Computed values

At the HSE06//r2SCAN+rVV10 level, β-Si3N4(0001) with 6.0 F and 6.0 NH per nm², after adsorbing 1.3 HF per nm² (1.50 nm² cell) (remark: a rebuilt layer, which a real surface needn't reach) shows a highest occupied level of the slab's upper half (relative to vacuum) of -7.00 eV and a lowest unoccupied level of the slab's upper half (relative to vacuum) of -1.00 eV.
According to r2SCAN+rVV10, the initially bare amorphous HfO2 surface at an adsorbed HCl coverage of 5.0 nm⁻² (1.20 nm^2 surface supercell) (remark: a rebuilt layer, which a real surface needn't reach; one patch of a glass that a learned potential made) has a highest occupied level of the slab's upper half (relative to vacuum) of -7.35 eV and a lowest unoccupied level of the slab's upper half (relative to vacuum) of -3.12 eV.